Simulation summary

## bare W(110), tricarbonyl(1,3-cyclohexadiene)ruthenium adsorbed, 1.13 nm² cell, gas at 10 Pa
transition-state theory on rev-vdW-DF2//r2SCAN+rVV10 results
remark: this method missed its lab check on desorption
log10 of the fractional coverage of physisorbed or chemisorbed intact molecules in equilibrium with the gas at 250 °C, not counting reactions: 0.0

## amorphous Si$_{3}$N$_{4}$ with 4.3×10¹⁴ cm⁻² NH$_{2}$ and 4.3×10¹⁴ cm⁻² NH, tricarbonyl(1,3-cyclohexadiene)ruthenium adsorbed on a full inhibitor layer of butanal (bound by butanal → C4H8O*; 0.9 per nm²), 1.16 nm² cell, gas at 10 Pa
transition-state theory on ωB97M-V//r2SCAN+rVV10 results
remark: not checked against measurements; one patch of a glass that a learned potential made; the slab has a lower form; with estimated vibrations
log10 of the fractional coverage of physisorbed or chemisorbed intact molecules in equilibrium with the gas at 250 °C, not counting reactions: -6.5

## Ru (0001), bare, methanethiol adsorbed, 1.01 nm² cell, gas at 10 Pa
transition-state theory on optB88-vdW//r2SCAN+rVV10 results
remark: not checked against measurements
log10 of the fractional coverage of physisorbed or chemisorbed intact molecules in equilibrium with the gas at 250 °C, not counting reactions: -0.1

## Cu (111), bare, tetrakis(dimethylamido)hafnium adsorbed on a full inhibitor layer of diethyl sulfide (bound by Et2S → C4H9S* + ½ H2; 2.7 per nm²), less one molecule per cell,, 1.48 nm² cell, gas at 10 Pa
transition-state theory on rev-vdW-DF2//r2SCAN+rVV10 results
remark: not checked against measurements; with estimated vibrations
log10 of the fractional coverage of physisorbed or chemisorbed intact molecules in equilibrium with the gas at 250 °C, not counting reactions: -7.9

## amorphous Al2O3 with 7.2 OH per nm², bis(ethylcyclopentadienyl)ruthenium adsorbed on a full inhibitor layer of acetylacetone (enol) (bound by Hacac + OH* → C5H7O2* + H2O; 3.6 per nm²), 1.11 nm² cell, gas at 10 Pa
transition-state theory on optB88-vdW//r2SCAN+rVV10 results
remark: not checked against measurements; crowded by its periodic images; one patch of a glass that a learned potential made; the slab has a lower form; with estimated vibrations
log10 of the fractional coverage of physisorbed or chemisorbed intact molecules in equilibrium with the gas at 250 °C, not counting reactions: -6.0

## a-SiO$_{2}$ (4.1 OH/nm²), MoCl5 adsorbed on a full inhibitor layer of HCOOH (bound by HCOOH + OH* → CHO2* + H2O; 4.1 per nm²), 1.45 nm² cell, gas at 10 Pa
transition-state theory on rev-vdW-DF2//r2SCAN+rVV10 results
remark: not checked against measurements; one patch of a glass that a learned potential made; the slab has a lower form; with estimated vibrations
log10 of the fractional coverage of physisorbed or chemisorbed intact molecules in equilibrium with the gas at 400 °C, not counting reactions: -7.9

## a-HfO$_{2}$ (6.7 OH/nm²), Mo(C6H6)2 adsorbed, 1.19 nm² cell, gas at 10 Pa
transition-state theory on HSE06-D3(BJ)//r2SCAN+rVV10 results
remark: not checked against measurements; a structure isn't fully relaxed; one patch of a glass that a learned potential made
log10 of the fractional coverage of physisorbed or chemisorbed intact molecules in equilibrium with the gas at 250 °C, not counting reactions: -0.4

## pristine TiN(100), (1-ethyl-1,4-cyclohexadiene)(ethylbenzene)ruthenium adsorbed on a full inhibitor layer of trimethoxy(propyl)silane (bound by Si(nPr)(OMe)3 → SiC5H13O2* + CH3O*; 1.7 per nm²), less one molecule per cell,, 1.78 nm² cell, gas at 10 Pa
transition-state theory on optB88-vdW//r2SCAN+rVV10 results
remark: not checked against measurements; with estimated vibrations
log10 of the fractional coverage of physisorbed or chemisorbed intact molecules in equilibrium with the gas at 250 °C, not counting reactions: -3.1

## amorphous TiO2 with 4.1 OH per nm², tetrakis(dimethylamido)hafnium adsorbed on a full inhibitor layer of acetic acid (bound by AcOH + OH* → C2H3O2* + H2O; 4.1 per nm²), 1.46 nm² cell, gas at 10 Pa
transition-state theory on r2SCAN+rVV10 results
remark: not checked against measurements; one patch of a glass that a learned potential made; with estimated vibrations
log10 of the fractional coverage of physisorbed or chemisorbed intact molecules in equilibrium with the gas at 250 °C, not counting reactions: -9.7

## AlN(0001), with NH2 on three in four of the top Al atoms and NH3 on the rest, bis(cyclopentadienyl)ruthenium adsorbed, 1.00 nm² cell, gas at 10 Pa
transition-state theory on ωB97M-V//r2SCAN+rVV10 results
remark: not checked against measurements; the polar slab has an unscreened field
log10 of the fractional coverage of physisorbed or chemisorbed intact molecules in equilibrium with the gas at 250 °C, not counting reactions: -6.9

## amorphous MoO$_{3}$ with 4.1 OH/nm² (model of the native oxide on Mo), MoO2Cl2 adsorbed, 1.46 nm² cell, gas at 10 Pa
transition-state theory on ωB97M-V//r2SCAN+rVV10 results
remark: not checked against measurements; one patch of a glass that a learned potential made
log10 of the fractional coverage of physisorbed or chemisorbed intact molecules in equilibrium with the gas at 250 °C, not counting reactions: -7.8

## amorphous WO$_{3}$ with an OH density of 4.1 nm⁻², as a model of native W oxide, bis(cyclopentadienyl)ruthenium adsorbed, 1.46 nm² cell, gas at 10 Pa
transition-state theory on r2SCAN+rVV10 results
remark: not checked against measurements; one patch of a glass that a learned potential made
log10 of the fractional coverage of physisorbed or chemisorbed intact molecules in equilibrium with the gas at 250 °C, not counting reactions: -4.3